According to DFT-r2SCAN, a vanadium-on-Ga substitution in ZnInGaO4 [R3m] (ordered approximant, net defect charge +2 e) has an on-site force constant of V (softest direction) of 22.4 eV/Å², an on-site force constant of V (intermediate direction) of 40.8 eV/Å² and an on-site force constant of V (stiffest direction) of 40.8 eV/Å².